compound, functional, result
Σ9(114) Mo GB interstitially co-doped with O (position 1) and C (position 3), "PET-MAD (a learned potential, grain ang: 16, relaxed ang: 11)", segregation energy normalised per defect -1.86 eV; grain boundary excess energy -0.97 J/m^2; volume expansion per unit boundary area 0.700 Å
atomic oxygen on a +1.6% strained Mo(110) surface, the mean of r2SCAN and BEEF-vdW, oxygen adsorption energy (θ = 1/4 ML) -4.30 eV; ν_⊥(O) at 1/4 ML 474 1/cm; surface–subsurface layer swap energy with adsorbed O 0.00 eV/atom
"Si⁰→Si¹⁺→O diffusion step of boron at the (001)-oriented Si/SiO2 boundary (interface model B, entry no. 66, Si–Si = 2.44 Å, Si–O–Si = 167°) at net charge +1", "r2SCAN (CP2K, relaxed, arrangements: 3, mesh: 1, test path: True)", E_mig 1.12 eV
chemisorbed O on 1 ML Rh/Ir(111) after dosing 1000 L of O2 at 250 K, kinetic Monte Carlo on r2SCAN (VASP), oxygen surface coverage 0.50 ML
"S for Ge in the film (site 9, with 5 Ti, 1 Ge and 2 Si as neighbours) at a contact of amorphous Ti0.50(Si,Ge)0.50 on Si0.5Ge0.5, sample 4", HSE06 with spin–orbit coupling, segregation energy with respect to a bulk site -2.41 eV; electron barrier height shift 0.045 eV
"P migration along the Si¹⁺–Si²⁺–O path at the Si(110)/SiO2 interface under -1.2% strain (model C, entry 38, Si–Si bond length 2.36 Å, Si–O–Si angle 139°)", HSE, reaction energy ΔE for the diffusion step 0.290 eV
"oxygen on Rh(111) at -2% strain, after 10 L of O2 at 450 K", kinetic Monte Carlo on BEEF-vdW (VASP), oxygen surface coverage 0.38 ML
the insertion of CF2 into H3Si-OH, "CCSD(T) (Psi4, basis: def2-TZVPD)", activation barrier for insertion 53.61 kJ/mol